First-principles data

formula & space group & system & method & remark & result \\
\hline
Ir(111), with a quarter layer of O in fcc hollows (2×2) & - & O atom (bonded to C; one of 2 alike) of intact adsorbed Co(CO)3(NO), coverage 0.98 per nm² & r2SCAN ΔSCF on r2SCAN+rVV10 geometries & not checked against measurements; partly dissociated, with a bond stretched by over 18%; at best metastable, as a reacted form is lower & BE(O 1s) + Φ(adsorbate-free surface) − BE(O 1s, O bonded to C in Co(CO)3(NO) gas) -1.85 eV; O 1s BE shift, initial-state part (adsorbate-free surface WF added, reference: O bonded to C in gas-phase Co(CO)3(NO)) 0.57 eV; electronic relaxation part of the work-function-corrected oxygen 1s XPS shift vs. O attached to C in Co(CO)3(NO) vapour (Φ of the adsorbate-free surface added) -2.42 eV \\
baddeleyite-type HfO2 & - & complex formed by a sulfur atom occupying an oxygen lattice site and a tungsten atom occupying a hafnium lattice site, charge +2, on the O site with 3 Hf at 2.04 to 2.14 Å, atom: Hf with 6 O at 2.03 to 2.26 Å and 1 S at 2.58 Å, 2.6 Å from the defect & PBEsol ΔSCF on r2SCAN geometries & such values missed their lab check, which had only other elements; the frozen core may make Hf's shifts 10 to 20% too large & binding-energy shift of the Hf 4f photoemission peak from its position in the defect-free material 0.33 eV \\
hexagonal AlV2C & P63/mmc, No. 194 & bound Cl–vacancy pair, with the vacancy on the V site,, Cl next to 3 V, one Al atom moved from its own site to a site of V & DFT-r2SCAN & - & d_min(Cl-V) 2.29 Å; Cl offset from the closest perfect-lattice Al position (a vacancy) 0.56 Å \\
chlorine interstitial defect in amorphous In-Ga-Zn oxide of metal composition In:Ga:Zn = 1:2:1 & - & at a site where it rests at charge -1 as a chloride ion, with Cl bonded to Zn at 2.27 Å, Zn at 2.57 Å, Fermi level at the conduction band minimum, against ½Cl2 & DFT-HSE06 & a learned potential made the glass; not checked against measurements; one site in one model & formation energy at charge -1 -0.62 eV \\
anatase (TiO2) & - & iron atom occupying a titanium lattice site, net spin 3 μB at charge +1 and 4 μB at charge 0 & HISS & the same atoms are lower as another defect; such values missed their lab check & reorganisation energy λ for q = +1, starting at the q = 0 equilibrium geometry 0.98 eV; Huang–Rhys factor on the q = +1 potential energy surface, starting from the q = 0 structure 16; effective phonon energy at charge +1, +1/0 configuration coordinate 55 meV; reorganisation energy λ for q = 0, starting at the q = +1 equilibrium geometry 1.21 eV; Huang–Rhys factor on the q = 0 potential energy surface, starting from the q = +1 structure 18; effective phonon energy at charge 0, +1/0 configuration coordinate 61 meV \\
gaseous Pd(CO)3 & - & name: tricarbonylpalladium & G0W0@ωB97X-D3(BJ)//ωB97X-D3(BJ) & not checked against measurements & vertical ionization energy from occupied level 7 (counted from the HOMO, degenerate levels as one) 35.4 eV \\
ordered Hf0.5Zr0.5O2 & P21, No. 4 & strontium atom occupying a zirconium lattice site, an ordered alloy & r2SCAN with HSE06 band edges + a polaron self-interaction correction & a charge may not be stable & ZPL position for electron capture by a center of charge -1 4.48 eV; lattice reorganization energy λ (e⁻ capture, initial q = -1) 1.37 eV; mean energy of the phonons coupled to electron capture by a center of charge -1 66 meV; lower bound on the Huang–Rhys factor S for electron capture in charge state -1 20.7; classical barrier for nonradiative electron capture in the -1 charge state 1.77 eV; full width at half maximum of the emission band at 300 K for electron capture at charge -1 0.76 eV \\
W(001)/orthorhombic Hf0.5Zr0.5O2/W(001) stack with 6.0 extra O atoms per nm² & - & W atom (bonded to 12 W at 2.61 to 3.30 Å; 3.4 Å from the defect's centre; 1.5 Å into the electrode from the electrode's outer plane that the polarization points towards) at Al on W's site (0.6 Å outside the electrode's outer plane that the polarization points towards) in a stack & LAK ΔSCF on r2SCAN geometries & atoms' shifts narrowly missed their lab check; one small model of the interface; the stack has a lower, rebuilt form & W 4f chemical shift relative to the same atom in the absence of the defect 0.09 eV \\
WF6* + Zn* → WF5* + ZnF* step on the (110) surface of W & - & - & r2SCAN+rVV10//rev-vdW-DF2 & this method puts whole depositions too far uphill; an adsorbed state has a lower form, perhaps behind a barrier & surface reaction energy ΔE, each adsorbate in its own cell -1.86 eV \\
clean Ru(0001) single-crystal surface & - & ordered monolayer of the phosphonic acid C7H9O3P (R-PO(OH)2 → RPO3H* + ½ H2, R = benzyl), 4.54 molecules per nm², 2 per cell & rev-vdW-DF2 & - & average number of molecule–surface bonds 3 per molecule; mean molecule–substrate oxygen–ruthenium bond distance 2.24 Å \\
amorphous InGaZnO4 (cooled at 3 K/ps) & - & O atom (bonded to 3 In and 1 Zn; 3.48 Å from the defect) at an O vacancy with one H 2.3 Å away (charge -1; as H on metal; the missing O was bonded to 2 In and 1 Ga; the metals nearest to the vacant site are Ga at 1.4 Å, In at 1.8 Å, In at 2.2 Å, Ga at 3.3 Å and Zn at 3.5 Å) & LAK on r2SCAN geometries & such values missed their lab check; a learned potential made the glass; metals trap two of the electrons, and in HSE06 such forms are almost never as stable as charge +1 & ¹⁷O C_Q -2.28 MHz \\
gas-phase formation of Hf(OH)3I and HI from Hf(OH)2I2 and H2O by protonolysis & - & - & transition-state theory with Eckart tunneling on r2SCAN-D4//ωB97X-D3(BJ) & the same calculation in ωB97M-V missed its lab check on rates & decadic logarithm of the reaction rate constant in cm³ per molecule per second at 100 °C in the high-pressure limit -15.3; decadic logarithm of the reaction rate constant in cm³ per molecule per second at 200 °C in the high-pressure limit -14.9; decadic logarithm of the reaction rate constant in cm³ per molecule per second at 300 °C in the high-pressure limit -14.5; decadic logarithm of the reaction rate constant in cm³ per molecule per second at 400 °C in the high-pressure limit -14.3 \\
unpassivated AlN(10-10) surface & - & etch step CF4(g) → CF2 (on 1 N) + 2 F (each on 1 Al), with the surface's Al-N formed, and Al-N parted (CF4 breaking its C-F bond), 0.93 nm² cell & RPBE//r2SCAN+rVV10 & not checked against measurements; crowded by its periodic images & energy change on adsorption of the intact reactant (negative if bound) 0.17 eV; reaction energy from separated reactants to product -4.51 eV \\
clean Si(001)-2×1 with its outermost two layers replaced by Ge & - & neutral Bi atom on Si's site, 2.36 nm² cell & r2SCAN+rVV10 & this method missed its lab check; includes a rearrangement of the surface; may include the trapping of the dopant's carrier; the reference's carrier lies at the surface, so it depends on that one's depth & layer-9-to-layer-3 segregation energy, beneath-dimer-row position, negative values favour segregation -0.59 eV \\
unmodified Cu2O (111) surface & - & ordered monolayer of the carboxylic acid C7HF5O2 (R-COOH → RCOO* + H*, R = pentafluorophenyl, H* on a surface anion), 3.23 molecules per nm², 2 per cell & rev-vdW-DF2 & a non-stoichiometric surface may be more stable; includes a rearrangement of the surface & average number of molecule–surface bonds 1 per molecule; mean molecule–substrate oxygen–copper bond distance 1.85 Å \\
bare Si0.5Ge0.5(100) in the p(2×2) buckled-dimer reconstruction & - & surface Ge atom (bonded to 2 Si and Ge, and to Si of the adsorbate; 0.5 Å below the adsorbate-free surface's top heavy atom) beside reacted Si2Cl6 (split into Cl5Si2 (on Ge) and Cl (on Si)), coverage 0.82 per nm² & r2SCAN on r2SCAN+rVV10 geometries & one random arrangement of the alloy; other products may be lower & ground-state partial charge on Ge from Bader analysis -0.25 e; QTAIM charge of Ge in the presence of the core hole, including the hole's charge -0.90 e \\
β-Ga2O3 & C2/m & Ca on Ga's site next to a vacancy of O, on the O site with 3 Ga neighbours at a mean 1.91 Å and the Ga site with 6 O neighbours at a mean 2.00 Å, net spin 1 μB at charge +2 and 0 μB at charge +1, in a metastable form at charge +2 & HISS + one-dimensional multiphonon theory with HSE06 coupling & the host also self-traps holes; the repulsion is overstated; such values missed their lab check badly, and real capture can be far faster & hole capture cross section by direct multiphonon emission at 300 K for the defect in charge state +1 1.2e-19 cm² \\
initially bare cubic TaN(100), after adsorbing 5.2 O per nm² & - & 0.77 nm² cell & RPBE//r2SCAN+rVV10 & a rebuilt layer, which a real surface needn't reach; the starting surface has a lower form & electronic work function 4.25 eV; change in surface work function compared with the surface before modification 1.31 eV \\
interstitial Fe in a-SiCN:H with 39 at.% H & - & mean over cells' lowest sites & PBEsol on r2SCAN geometries & not checked against measurements; the glass is a bond-switching model; charge or spin leaves the guest in some cells; an electronic state is unsure; inside a band & (+2/+3) thermodynamic transition level above the valence band edge -1.15 eV \\
amorphous Ga-Zn oxide (Ga:Zn = 1:1) & - & O atom (bonded to 1 Ga and 2 Zn; 3.24 Å from the defect) at an O vacancy holding one H (charge +1; as H on metal; the missing O was bonded to 1 Ga and 3 Zn; nearest metals Ga at 1.9 Å, Zn at 2.1 Å, Zn at 2.7 Å, Ga at 2.8 Å and Zn at 3.1 Å) & DFT-r2SCAN & such values missed their lab check; a learned potential made the glass & ¹⁷O C_Q 5.41 MHz; electric-field-gradient (EFG) asymmetry η 0.79 \\
monoclinic HfO2, space group P21/c, with Al on 12.5% and W on 6.25% of cation sites & - & stress-free, one quasi-random Hf26Al4W2O64 cell & DFT (LDA) & - & mean static dielectric constant at fixed strain 19.0; smallest principal value of ε_r^S (static) 14.9; intermediate principal static dielectric constant at constant strain 19.1; highest principal static k value at fixed strain 22.8 \\
extra Ni atom in amorphous sp²-bonded BN & - & charge +1, mean over cells' lowest sites & DFT-r2SCAN & the glass is a bond-switching model & Bader partial charge of nickel 0.71 e; net spin moment 1 μ_B \\
unmodified RuO2 (110) surface & - & ordered monolayer of the alcohol C12H26O (R-OH → RO* + H*, R = dodecyl, H* on a surface anion), 5.1 molecules per nm², 2 per cell & r2SCAN+rVV10 on rev-vdW-DF2 geometries & not checked against measurements; r2SCAN+rVV10's magnetism here may be an artefact; protons moved, so the layer isn't quite the equation's product; without spin, though the layer may be magnetic & energy change per molecule on reaction of the gas with the uncoated surface (negative if energy is released) -2.46 eV \\
PdSi & Pnma & free-standing 0.47 nm diameter [010] nanowire, 4 atoms per repeat, as Pd2Si2 & DFT-r2SCAN & this method missed its lab check on elements' work functions; counted from a Fermi level inside its gap & electron work function 4.62 eV \\